Computed values

Crystal & Case & Method & Remark & Result \\
\hline
layered hexagonal (held flat) GaN with Ca on 12.5% of the cation sites and Ge on 12.5% of the cation sites & stress-free, one quasi-random Ga36Ca6Ge6N48 cell & DFT-PBEsol & not checked against measurements & energy referenced to the wurtzite polymorph 370.4 meV per formula unit \\
hydroxylated (110) face of rutile SnO$_{2}$ with 4.7 terminal OH and 4.7 bridging OH per nm² & reaction O-H* + O-Sn(OH)3* → (O)2Sn(OH)2* + H2O (condensation; following O-H* + SnCl4 → O-SnCl3* + HCl and then O-SnCl3* + H2O → O-SnCl2(OH)* + HCl and then O-SnCl2(OH)* + H2O → O-SnCl(OH)2* + HCl and then O-SnCl(OH)2* + H2O → O-Sn(OH)3* + HCl; the grafted Sn is bonded to one O and one OH of the surface), slab model with a 1.29 nm² lateral cell & r²SCAN+rVV10 & not checked against measurements; sensitive to the slab's thickness & reaction energy to the separated products 1.36 eV; E$_{rxn}$ to the isolated products, best site sampled 1.09 eV; energy of reaction to the adsorbed products (desorption not included) 0.08 eV; desorption energy of the volatile product 1.28 eV \\